First-principles data

Q: What does ωB97M-V//ωB97X-D3(BJ) give for the gas-phase reaction HfCpCl3 + Si(NH2)3 → HfCpCl2 + SiCl(NH2)3 (second reactant: a molecular model of a K centre, which is a threefold Si with an unpaired electron; surface modeled: silicon nitride) (remark: another of the model's groups binds in the highest saddle, which may lie too low)?
A: The Eckart tunneling factor at the highest transition state (100 °C) is 1, the Eckart tunneling factor at the highest transition state (200 °C) is 1, the Eckart tunneling factor at the highest transition state (300 °C) is 1 and the Eckart tunneling factor at the highest transition state (400 °C) is 1.

Q: What does scalar-relativistic CCSD(T) give for the Cr + Fe system (two neutral atoms in free space) (lowest electronic state found, head-on collision, vs. center-of-mass energy) (remark: not checked against measurements; less sure, as one determinant describes the pair poorly)?
A: The distance of closest approach (at 1 eV) is 1.674 Å, the distance of closest approach (at 3 eV) is 1.477 Å, the distance of closest approach (at 10 eV) is 1.271 Å and the distance of closest approach (at 30 eV) is 1.099 Å.

Q: What does LAK on r2SCAN geometries give for an O atom (bonded to 2 Ga and 1 Zn at 1.82 to 1.98 Å) (the higher in coupling of 2 such) in amorphous GaZnO_x (Ga/Zn = 1/2) (quenched structure 1, no defects) (remark: such values missed their lab check; a learned potential made the glass)?
A: The quadrupole coupling C_Q of ¹⁷O is 5.64 MHz.

Q: What does r2SCAN+rVV10 give for polar orthorhombic (Pca21) HfO2 with Ce on 6.25% of the cation sites, with the dopants filling adjacent cation planes in turn, normal to the polar phase's b axis (stress-free, Hf30Ce2O64 cell, single domain, axis 1 the long one and 3 along the polarization as counted from fluorite) (remark: not checked against measurements)?
A: The elastic constant C44 is 96 GPa, the elastic constant C55 is 95 GPa and the elastic constant C66 is 134 GPa.

Q: What does r2SCAN ΔSCF give for the (Cᵢ–P_{C}) defect complex in 4H-silicon carbide (4H polytype, charge -1, on the C site with 4 Si at 1.88 to 1.90 Å, atom: C with 1 C at 1.47 Å and 3 Si at 1.70 to 1.93 Å, part of the defect) (remark: such values missed their lab check)?
A: The core-level C 1s binding-energy shift (relative to the mean over C's sites in the perfect crystal) is -2.30 eV, the initial-state part of the C 1s shift (relative to the mean over C's sites in the perfect crystal) is -1.99 eV and the final-state (screening) part of the C 1s shift (relative to the mean over C's sites in the perfect crystal) is -0.31 eV.

Task: estimate the r2SCAN+rVV10 result for a Ge atom (bonded to 3 Rh of the surface) of reacted GeCl4 (split into Ge (on Rh) and 4 × Cl (on Rh)) on bare Rh(111) (coverage 1.01 per nm²) (remark: other products may be lower).
Answer: shortest bond length Ge-Rh (to the surface) 2.36 Å, longest bond length Ge-Rh (to the surface) 2.46 Å and height above the adsorbate-free surface's top heavy atom 1.9 Å

Q: What does r2SCAN ΔSCF on r2SCAN+rVV10 geometries give for an N atom (bonded to H and 2 C, and to Mo of the surface) of intact adsorbed imidazole on bare Mo(110) (coverage 0.89 per nm²) (remark: not checked against measurements)?
A: The core-level N 1s binding-energy shift (relative to N bonded to H and 2 C in gaseous imidazole, after adding the adsorbate-free surface's work function) is -2.37 eV, the initial-state part of the N 1s shift (relative to N bonded to H and 2 C in gaseous imidazole, after adding the adsorbate-free surface's work function) is 0.76 eV and the final-state (screening) part of the N 1s shift (relative to N bonded to H and 2 C in gaseous imidazole, after adding the adsorbate-free surface's work function) is -3.13 eV.

Task: estimate the CCSD(T)//ωB97X-D3(BJ) result for the gas-phase dissociative ionization e⁻ + InH2(SiMe3) → InH(SiMe3)⁺ + H + 2 e⁻ (remark: not checked against measurements).
Answer: thermochemical threshold energy at 0 K 8.68 eV